DFT results

Compound	Space group	Case	Functional	Remark	Result
Li$_3$Mg$_2$Ni$_2$RuO$_8$	Fmm2	-	r²SCAN+U	-	shear elastic modulus 91 GPa; elastic modulus 225 GPa
FeNiSi	Pnma	no spin	r²SCAN	-	volume per atom 11 Å^3/atom
Sr2NiGa5Si	Cmcm	-	r²SCAN	-	enthalpy of formation -0.5 eV per atom
Ni$_2$HfO$_4$	P1	-	r²SCAN+U	-	net spin moment 0.2 μ_B/atom
SrAg$_2$Al	Pnma	-	r²SCAN	-	enthalpy of formation -0.3 eV per atom
Sc$_2$WCoOs$_4$B$_2$	P4/mbm	no spin	r²SCAN	-	density ρ 14.10 g/cc; cohesion energy 7.05 eV per atom; D(E$_F$) 0.479 per eV per atom
MgZn$_2$Be$_2$Te$_5$	P-3m1	-	r²SCAN+rVV10	-	density ρ 5.24 g/cc; energy relative to competing phases 214 meV/atom; cohesion energy 2.94 eV per atom; D(E$_F$) 0.28 per eV per atom
Co$_7$Si	Fm-3m	-	PBEsol+DMFT at 600 K with a fixed double counting, paramagnetic	-	charge gap of the paramagnetic DMFT solution 0.0 eV; DFT+DMFT mass enhancement factor 1.88; γ$_{DMFT}$ per f.u. 69.5 mJ/(mol K²); instantaneous on-site magnetic moment m$_{inst}$ (DMFT) 1.62 μB; long-time μ$_{loc}$ (DMFT) 0.72 μB
Zr$_2$GeO$_6$	P2$_1$/c	-	r²SCAN	-	enthalpy of formation -3.1 eV per atom
Cu2HgRuSe4	P21/m	-	r²SCAN+rVV10	-	density ρ 7.76 g/cc; energy relative to competing phases 135 meV/atom; cohesion energy 3.50 eV per atom; D(E$_F$) 0.35 per eV per atom
Ti$_7$Si	Im-3m	-	r²SCAN	-	enthalpy of formation -0.2 eV per atom
Fe$_2$ScVO$_6$	R3	transition: Curie	HSE06 fit to orders	-	Curie temperature T$_C$ in the mean-field approximation (energy-mapping method, HSE06) 464 K; paramagnetic Curie temperature θ$_p$ by energy-mapping analysis with HSE06 -194 K; HSE06 spin-wave bandwidth from exchange constants fitted to magnetic orderings 153 meV; D$_{sw}$ (HSE06 energy mapping) 154 meV Å²
TlAuS$_2$	P4/mbm	-	r²SCAN	-	volume per atom 25 Å^3/atom
antifluorite Rh$_2$As	-	(3 3 1) surface plane	r²SCAN	-	workfunction 4.7 eV
CrAu7Bi	Pm	-	r²SCAN	-	volume per atom 19 Å^3/atom
Fe$_4$AlGeO$_8$	P2$_1$3	(2 0 1) surface plane	r²SCAN	may be polar	γ$_{surf}$ 1.1 J/m^2